Within WC, Ti4Pd2Si3Ge (space group Amm2) (remark: doubtful: it includes the strain energy of another functional's geometry) is found to have an E_form of -0.79 eV per atom.

TlPbIBr2 (space group Cmc21) was studied in AM05, where its E_form equals -0.97 eV per atom.

Cd1 Ge1 Na2 Se3 Te1 (space group Cm) was studied in GGA-PBEsol, where its E_form equals -0.58 eV per atom.

calcium nickel oxide (Ca4NiO6) (space group R-3c) was studied in GGA-PBEsol, where its E_form equals -2.49 eV per atom.

Within GGA-PBEsol, Li2 Ra1 Se4 Si1 (space group I-42m) is found to have an E_form of -1.20 eV per atom.

Within GGA-PBEsol, vacancy-ordered double perovskite cesium titanium(IV) iodide is found to have an E_form of -1.35 eV per atom.

Within AM05, In3Al2P4As (space group R3m) (remark: doubtful: it includes the strain energy of another functional's geometry) is found to have an E_form of -0.30 eV per atom.

Within HSE06, the Hf-Rh-Co-Al compound Hf3RhCo2Al3 (space group P-62m) (remark: doubtful: it relaxed to a cell whose proportions differ from the given one's by over 8%) is found to have an E_form of -0.60 eV per atom.

Within GGA-PBEsol, Ce2 Li2 O2 S1 Te1 (space group Imma) is found to have an E_form of -2.24 eV per atom.

scandium nickel sulfide (Sc2Ni2S7) (space group Fd-3m) was studied in r²SCAN, where its E_form equals -1.05 eV per atom.

Within GGA-PBEsol, B1 Ga1 P2 (space group P3m1) is found to have an E_form of -0.16 eV per atom.

Ti4C2PSe (space group P-6m2) was studied in LDA (remark: doubtful: it includes the strain energy of another functional's geometry), where its E_form equals -1.15 eV per atom.